DFT results

Q: What does r²SCAN+rVV10 give for amorphous As0.14Sb0.16Se0.7 (remark: a learned potential made the glass; this method failed its lab check; its conductivities tend to be low)?
A: The κAF(300 K) is 0.145 W/(m K) and the thermal diffusivity coefficient at 300 K is 0.108 mm²/s.

Q: What does r²SCAN with HSE06's shift give for a-LaGeTiTaO$_{x}$ (La:Ge:Ti:Ta = 31:27:27:15) (remark: a learned potential made the glass)?
A: The theoretical Tauc gap is 4.436 eV and the refractive index n at λ = 633 nm is 2.054.

Task: estimate the r²SCAN result for amorphous W–Ir–Au (50 at.% W, 40 at.% Ir and 10 at.% Au) (remark: a learned potential made the glass; some cells are partly ordered).
Answer: constant-volume specific heat (harmonic approximation, 100 K) 0.0983 J/g·K, constant-volume specific heat (harmonic approximation, 150 K) 0.115 J/g·K, constant-volume specific heat (harmonic approximation, 200 K) 0.122 J/g·K, constant-volume specific heat (harmonic approximation, 250 K) 0.126 J/g·K, constant-volume specific heat (harmonic approximation, 300 K) 0.128 J/g·K and constant-volume specific heat (harmonic approximation, 400 K) 0.130 J/g·K

Task: estimate the HSE result for the point defect Mg_i in amorphous Si–N–O (40 at.% Si, 40 at.% N and 20 at.% O) (avg. over sites) (remark: this method failed its lab check in oxides; a learned potential made the glass; the carrier often lies away from the defect).
Answer: ε(2+/+) − Ev 2.65 eV, Ec − ε(2+/+) 2.04 eV, ε(+/0) − Ev 2.61 eV and Ec − ε(+/0) 2.07 eV

Q: What does r²SCAN with HSE06's shift give for amorphous Ti0.45Ge0.32Nb0.23O2.115 (remark: a learned potential made the glass)?
A: The theoretical Tauc gap is 4.221 eV and the refractive index n at λ = 633 nm is 2.116.

Q: What does r²SCAN+rVV10 give for amorphous Ge0.43Sb0.25Se0.32 (remark: a learned potential made the glass)?
A: The constant-volume specific heat (harmonic approximation, 100 K) is 0.204 J/g·K, the constant-volume specific heat (harmonic approximation, 150 K) is 0.242 J/g·K, the constant-volume specific heat (harmonic approximation, 200 K) is 0.259 J/g·K, the constant-volume specific heat (harmonic approximation, 250 K) is 0.269 J/g·K, the constant-volume specific heat (harmonic approximation, 300 K) is 0.274 J/g·K and the constant-volume specific heat (harmonic approximation, 400 K) is 0.279 J/g·K.

Q: What does r²SCAN with HSE06's shift give for amorphous Hf0.76Ti0.14Zr0.1O2 (remark: a learned potential made the glass)?
A: The theoretical Tauc gap is 4.374 eV and the refractive index n at λ = 633 nm is 2.148.

Q: What does HSE give for the point defect Br_O in amorphous Sc–O (40 at.% Sc and 60 at.% O) (remark: this method missed its lab check; a learned potential made the glass)?
A: The σ of the vertical level E − EV over sites, q = 0 → +1 is 0.05 eV.